First-principles data

compound & system & theory & remark & lower end of the Si–Si bond-length range [angstrom] & d_max(Si–Si) [angstrom] & Si–N bond length to the adsorbate [angstrom] \\
\hline
hydrogen-passivated Si(100)-2×1 surface with a single H on every dimer atom & surface Si atom (bonded to 3 Si, and to N of the adsorbate; 1.2 Å below the adsorbate-free surface's top heavy atom) beside reacted NF3 (split into FN (on Si) and 2 × F (on Si)), adsorption density 0.85 nm⁻² & r2SCAN+rVV10 & other products may be lower & 2.32 & 2.41 & 1.77 \\